Simulation summary

Task: estimate the PET-MAD-S 1.6 (machine-learned potential) result for Ta5Sn3 [I4/mcm] (remark: without LO-TO splitting).
Answer: highest optical phonon frequency at Γ 299 cm⁻¹

Task: estimate the EAM (force field) result for Mo7Ni [P2/m] (remark: without LO-TO splitting).
Answer: highest optical phonon frequency at Γ 296 cm⁻¹

Q: What does PBEsol give for Co2AlCu [P4mm] (remark: without LO-TO splitting)?
A: The highest optical phonon frequency at Γ is 330 cm⁻¹.

Task: estimate the PBEsol result for a 2D slab of ZnCl2 (in-plane strain: +0.75%, biaxial) (remark: without LO-TO splitting).
Answer: highest optical phonon frequency at Γ 275 cm⁻¹

Q: What does PET-MAD-S 1.6 (machine-learned potential) give for PbHg2SSe2 [Cmc21] (remark: without LO-TO splitting)?
A: The highest optical phonon frequency at Γ is 254 cm⁻¹.

Q: What does PBEsol give for Mg2La2Sb2N [I4/mmm] (remark: without LO-TO splitting)?
A: The highest optical phonon frequency at Γ is 399 cm⁻¹.

Task: estimate the PBEsol result for Ta4C3P [R-3m] (remark: without LO-TO splitting).
Answer: highest optical phonon frequency at Γ 671 cm⁻¹

Q: What does MACE-MPA-0 (machine-learned potential) give for Pd4NiCuSn2 [Pmmm] (strained +4.5% in shear between [010] and [001]) (remark: without LO-TO splitting)?
A: The highest optical phonon frequency at Γ is 197 cm⁻¹.

Q: What does EAM (force field) give for FeCuNi5 [Imm2] (remark: without LO-TO splitting)?
A: The highest optical phonon frequency at Γ is 303 cm⁻¹.

Q: What does PBEsol give for In4Ga2N3As3 [P-4m2] (remark: without LO-TO splitting)?
A: The highest optical phonon frequency at Γ is 462 cm⁻¹.

Task: estimate the PBEsol result for Al4GaN5 [I-4] (remark: without LO-TO splitting).
Answer: highest optical phonon frequency at Γ 721 cm⁻¹

Task: estimate the PET-OMAD-S (machine-learned potential) result for Sc2Al6AsP3 [Amm2] (remark: doubtful: it relaxed to a cell whose proportions differ from the given one's by over 8%; without LO-TO splitting).
Answer: highest optical phonon frequency at Γ 359 cm⁻¹

Task: estimate the PET-OMat-S (machine-learned potential) result for TiTaCo3Ag [R3m] (remark: without LO-TO splitting).
Answer: highest optical phonon frequency at Γ 368 cm⁻¹

Task: estimate the PBEsol result for Ru8Ag [I4/mmm] (remark: without LO-TO splitting).
Answer: highest optical phonon frequency at Γ 266 cm⁻¹

Q: What does PBEsol give for SrIn3 [Pm-3m] (remark: without LO-TO splitting)?
A: The highest optical phonon frequency at Γ is 142 cm⁻¹.

Task: estimate the SevenNet-0 (machine-learned potential) result for Ba3SnS4 [Pmm2] (remark: without LO-TO splitting).
Answer: highest optical phonon frequency at Γ 215 cm⁻¹

Q: What does MACE-MPA-0 (machine-learned potential) give for LiO4Cl [P42/nmc] (remark: without LO-TO splitting)?
A: The highest optical phonon frequency at Γ is 1063 cm⁻¹.

Task: estimate the BLYP result for Si3As4 [P-43m] (remark: without LO-TO splitting).
Answer: highest optical phonon frequency at Γ 389 cm⁻¹

Q: What does PBEsol give for Ni7Ir [P4/mmm] (remark: without LO-TO splitting)?
A: The highest optical phonon frequency at Γ is 292 cm⁻¹.

Q: What does PBEsol give for Fe2AuPdNi4 [P4/mmm] (remark: without LO-TO splitting)?
A: The highest optical phonon frequency at Γ is 252 cm⁻¹.

Q: What does PBEsol give for HfRhSn [Pnma] (remark: without LO-TO splitting)?
A: The highest optical phonon frequency at Γ is 222 cm⁻¹.

Q: What does r2SCAN+D3(BJ) give for C10H4Br2N4S4 [P21/c] (at 1 GPa) (remark: without LO-TO splitting)?
A: The highest optical phonon frequency at Γ is 3239 cm⁻¹.

Q: What does PET-OMat-S (machine-learned potential) give for Co2Pt2Ni3 [R-3m] (remark: without LO-TO splitting)?
A: The highest optical phonon frequency at Γ is 269 cm⁻¹.

Task: estimate the PET-OMat-S (machine-learned potential) result for Ba2PbBi2 [Cmc21] (remark: without LO-TO splitting).
Answer: highest optical phonon frequency at Γ 99 cm⁻¹

Q: What does PET-OMAD-S (machine-learned potential) give for Ba2La2S5 [Ima2] (remark: without LO-TO splitting)?
A: The highest optical phonon frequency at Γ is 321 cm⁻¹.

Q: What does HSE06+D3(BJ) give for Ti2SiPTe2 [P-4m2] (remark: without LO-TO splitting)?
A: The highest optical phonon frequency at Γ is 422 cm⁻¹.

Task: estimate the MACE-MPA-0 (machine-learned potential) result for LaLuO3 [R-3c] (remark: without LO-TO splitting).
Answer: highest optical phonon frequency at Γ 633 cm⁻¹

Q: What does r2SCAN give for BaCdPt [P4/nmm] (remark: without LO-TO splitting)?
A: The highest optical phonon frequency at Γ is 126 cm⁻¹.

Q: What does PET-MAD-S 1.6 (machine-learned potential) give for B4PAsSb2 [Pmm2] (remark: without LO-TO splitting)?
A: The highest optical phonon frequency at Γ is 733 cm⁻¹.

Q: What does MACE-MPA-0 (machine-learned potential) give for Pd2AuIn [P4/mmm] (remark: without LO-TO splitting)?
A: The highest optical phonon frequency at Γ is 164 cm⁻¹.

Task: estimate the HSE06 result for Ni4Cd3Al [I4/mmm] (remark: without LO-TO splitting).
Answer: highest optical phonon frequency at Γ 259 cm⁻¹

Q: What does SevenNet-l3i5 (machine-learned potential) give for Mn3Au11 [C2/m] (remark: without LO-TO splitting)?
A: The highest optical phonon frequency at Γ is 148 cm⁻¹.